Calculated properties

r²SCAN on HSE06 geometries gives the (Be_Si + Sc_Si) complex in 4H-carborundum (4H polytype, charge -2, spin 1/2, on the hexagonal site of Si and the quasi-cubic site of Si, about Cs symmetry, nucleus: C with 3 Si at 1.87 to 1.88 Å, 1 Be at 1.92 Å and 1 Sc at 2.79 Å, 3.2 Å from the atom with the most spin) (remark: in a test radical the isotropic part was over 25% off the all-electron value) an A_iso(¹³C) of 6.03 MHz and a ¹³C anisotropic hyperfine parameter b (A∥ = a + 2b) of 2.62 MHz.
r²SCAN on HSE06 geometries predicts that the (N_C + V_C) complex in cubic diamond (carbon) (charge 0, spin 1/2, about Cs symmetry, nucleus: C with 4 C at 1.53 to 1.55 Å, 2.42 Å from the atom with the most spin, mean of 2 alike, the higher in isotropic coupling's size of 2 such) (remark: may be spin-contaminated; in a test radical the isotropic part was over 25% off the all-electron value) has an A_iso(¹³C) of 37.5 MHz and a ¹³C anisotropic hyperfine parameter b (A∥ = a + 2b) of 5.13 MHz.